{"formula": "Si(100)-(2×1) with one OH and one H on each dimer, all OH on the same side of the dimer row, after replacing 3.4 OH per nm² by Cl", "case": "surface area of 1.18 nm² per cell", "xc": "r2SCAN+rVV10", "remark": "from a provisional projection", "initial-state average ICOHP of the back bonds to Si left unbroken, for surface Si that gains 1 added Cl neighbors [eV]": -5.37, "average back-bond ICOHP to Si after surface modification (unbroken bonds, surface Si with 1 added Cl) [eV]": -5.31}